DFT results

PBEsol on HSE06 geometries run on 4H-SiC, Au_i defect, 4H polytype, charge 0, spin 1/2, about C1 symmetry, nucleus: Si with 4 C at 1.85 to 1.91 Å and 1 Si at 2.45 Å, 2.45 Å from the atom with the most spin (remark: this charge is never the stable one; the isotropic part lacks core polarization) finished: isotropic HFCC of ²⁹Si = -23.3 MHz, ²⁹Si dipolar hyperfine coupling T (A∥ = a_iso + 2T) = -0.67 MHz
r2SCAN on HSE06 geometries run on diamond cubic Si (Fd-3m), Zn on Si's site next to interstitial Co, charge 0, spin 1/2, about Cs symmetry, nucleus: Si with 3 Si at 2.33 to 2.37 Å, 1 Zn at 2.44 Å and 1 Co at 2.64 Å, 2.64 Å from the atom with the most spin, mean of 2 alike (remark: the ground state is unsure; may be spin-contaminated; the isotropic part lacks core polarization) finished: isotropic HFCC of ²⁹Si = -32.0 MHz, ²⁹Si dipolar hyperfine coupling T (A∥ = a_iso + 2T) = 2.95 MHz